Computed values

Compound, Space group, Theory, Result
PtTeY2, #166, r²SCAN+rVV10, average QTAIM charge of Y 1.76 e; average QTAIM charge of Pt -2.14 e; average QTAIM charge of Te -1.39 e
ScTa2(P2O7)3, P21/c, r2SCAN, average QTAIM charge of Sc 2.25 e; average QTAIM charge of Ta 2.99 e; average QTAIM charge of P 3.92 e; average QTAIM charge of O -1.51 e
Cs4RbNp3O12, I4/mmm, r²SCAN+U, average QTAIM charge of Cs 0.86 e; average QTAIM charge of Rb 0.88 e; average QTAIM charge of Np 2.86 e; average QTAIM charge of O -1.07 e
Zr6O, Pnma, r2SCAN, average QTAIM charge of Zr 0.25 e; average QTAIM charge of O -1.51 e
Cu2Mg2Sc3, #65, r2SCAN, average QTAIM charge of Sc 1.11 e; average QTAIM charge of Mg -0.12 e; average QTAIM charge of Cu -1.55 e
Au3LaSc2, #123, r2SCAN, average QTAIM charge of La 1.34 e; average QTAIM charge of Sc 1.66 e; average QTAIM charge of Au -1.55 e
In2RhYb, #63, r2SCAN, average QTAIM charge of Yb 1.37 e; average QTAIM charge of Rh -1.28 e; average QTAIM charge of In -0.05 e
LaMo2Ge2C, P4/mmm, r2SCAN, average QTAIM charge of La 1.55 e; average QTAIM charge of Mo 0.71 e; average QTAIM charge of Ge -0.74 e; average QTAIM charge of C -1.50 e